First-principles data

acac* + N₂H₄* → Hacac* + NH₂NH* on Cu(111), Hacac: acetylacetone (enol), acac: acetylacetonate by rev-vdW-DF2 (remark: this method missed its lab check; a lower minimum lies just before the saddle) => ETS − EIS, with the reactants adsorbed separately as the initial state 0.35 eV
ruthenium (0001) bearing a complete H adlayer in the fcc positions, N atom (in C10H31N5Ta, which has no bond to the surface; bonded to H, 2 C and Ta) of reacted Ta(NMe2)5 (turned into C10H31N5Ta (with H from the slab, with no bond to the surface)), coverage = 0.99/nm2 by r2SCAN on r2SCAN+rVV10 geometries (remark: other products may be lower) => ground-state q_Bader(N) -1.20 e